{"compound": "beta-Si3N4", "space_group": "P63/m", "system": "C on N's site next to interstitial O, charge 0, spin 1/2, on the N site with 3 Si at a mean 1.74 Å, about Cs symmetry, nucleus: N with 3 Si at 1.73 to 1.75 Å, 3.38 Å from the atom with the most spin, mean of 2 alike", "method": "DD-PBE0 on HSE06 geometries", "a_iso(¹⁴N) [MHz]": 5.07, "axial part b of the ¹⁴N hyperfine interaction (A∥ = a_iso + 2b) [MHz]": 0.90, "¹⁴N nuclear quadrupole coupling constant [MHz]": -2.38, "Voronoi spin population of the atom [electrons]": 0.016}
{"compound": "c-boron nitride", "system": "boron–nitrogen divacancy (V_B–V_N), charge +2, spin 1, about C3v symmetry, nucleus: N with 4 B at 1.56 to 1.58 Å, 2.47 Å from the atom with the most spin, mean of 6 alike", "method": "DFT-HSE06", "a_iso(¹⁴N) [MHz]": 2.89, "axial part b of the ¹⁴N hyperfine interaction (A∥ = a_iso + 2b) [MHz]": 1.13, "¹⁴N nuclear quadrupole coupling constant [MHz]": 0.28, "asymmetry parameter of the electric-field-gradient (EFG) tensor": 0.12, "Voronoi spin population of the atom [electrons]": 0.034, "integrated s spin density inside the atomic PAW sphere [electrons]": 0.002}
{"compound": "GaN (gallium nitride)", "system": "Al–vacancy defect pair (Al_Ga–V_Ga), charge -2, spin 1/2, about C1 symmetry, nucleus: N with 3 Ga at 1.92 to 1.93 Å, with the most spin", "method": "DD-PBE0 on HSE06 geometries", "a_iso(¹⁴N) [MHz]": 34.8, "axial part b of the ¹⁴N hyperfine interaction (A∥ = a_iso + 2b) [MHz]": 37.7, "¹⁴N nuclear quadrupole coupling constant [MHz]": 3.90, "Voronoi spin population of the atom [electrons]": 0.820}
{"compound": "AlN (aluminum nitride)", "system": "N-site vacancy, charge 0, spin 1/2, about Cs symmetry, nucleus: N with 4 Al at 1.88 to 1.90 Å, 4.82 Å from the atom with the most spin, mean of 2 alike", "method": "DFT-HSE06", "a_iso(¹⁴N) [MHz]": 15.0, "axial part b of the ¹⁴N hyperfine interaction (A∥ = a_iso + 2b) [MHz]": 1.56, "¹⁴N nuclear quadrupole coupling constant [MHz]": 0.18, "asymmetry parameter of the electric-field-gradient (EFG) tensor": 0.86, "Voronoi spin population of the atom [electrons]": 0.037, "integrated s spin density inside the atomic PAW sphere [electrons]": 0.005}
{"compound": "sinoite (disilicon dinitride oxide)", "system": "Al–H defect pair (Al_Si–H_i), charge -1, spin 1/2, about C1 symmetry, nucleus: N with 2 Si at 1.68 Å and 1 Al at 1.84 Å, 2.46 Å from the atom with the most spin", "method": "DFT-HSE06", "remark": "this charge is never the stable one", "a_iso(¹⁴N) [MHz]": 8.84, "axial part b of the ¹⁴N hyperfine interaction (A∥ = a_iso + 2b) [MHz]": 2.68, "Voronoi spin population of the atom [electrons]": 0.045, "integrated s spin density inside the atomic PAW sphere [electrons]": 0.004, "atomic p spin population ρp (PAW sphere) [electrons]": 0.031}